{"compound": "a single Ti adatom on Cu(110) under 1.5% of biaxial compression", "method": "transition-state theory on PBEsol with r2SCAN+rVV10's prefactor", "remark": "not checked against measurements", "jump rate per path in the next-easiest direction after the easiest at 25 °C [s⁻¹]": 2.8e-17, "jump rate per path in the next-easiest direction after the easiest at 100 °C [s⁻¹]": 2.1e-11, "jump rate per path in the next-easiest direction after the easiest at 250 °C [s⁻¹]": 0.00011, "jump rate per path in the next-easiest direction after the easiest at 400 °C [s⁻¹]": 0.57}
{"compound": "a single Zn adatom on bare InP(110)", "method": "transition-state theory on r2SCAN+rVV10", "remark": "this method missed its lab check on barriers; the adatom is metastable, as it's lower once it enters or rearranges the surface", "jump rate per path in the next-easiest direction after the easiest at 25 °C [s⁻¹]": 0.0098, "jump rate per path in the next-easiest direction after the easiest at 100 °C [s⁻¹]": 14, "jump rate per path in the next-easiest direction after the easiest at 250 °C [s⁻¹]": 51000, "jump rate per path in the next-easiest direction after the easiest at 400 °C [s⁻¹]": 5e+06}